crystal; space group; case; theory; result; lab value
HfGa2Al; I4/mmm; -; r²SCAN; "density 8.57 g/cm³; energy above competing phases 71 meV/atom; cohesive energy 4.28 eV/atom; states at Fermi level 0.26 per eV per atom"; -
InS; I4/mcm; -; r2SCAN+rVV10; "density 4.90 g/cm³; energy above competing phases 131 meV/atom; cohesive energy 3.42 eV/atom"; InS (Pnnm): density 5.18 g/cm³
ZnGa11N12H; P31m; spin polarization neglected; r²SCAN; "density 5.91 g/cm³; cohesive energy 4.24 eV/atom"; -
Tl5GeS4; C2/m; -; vdW-DF3-opt2; "density 6.76 g/cm³; energy above competing phases 106 meV/atom"; -
SrMgTe2; P-3m1; -; r2SCAN+rVV10; "density 4.87 g/cm³; energy above competing phases 67 meV/atom; cohesive energy 3.66 eV/atom"; -
LiBC; P63/mmc; -; r²SCAN; "density 2.17 g/cm³; energy above competing phases -87 meV/atom; cohesive energy 5.58 eV/atom"; -
ThTeS; P4/nmm; -; r²SCAN; "density 7.94 g/cm³; energy above competing phases 7 meV/atom; cohesive energy 5.67 eV/atom"; -
MgNi2Ge2; I4/mmm; -; r²SCAN; "density 6.31 g/cm³; energy above competing phases 101 meV/atom; cohesive energy 3.98 eV/atom; states at Fermi level 0.52 per eV per atom"; -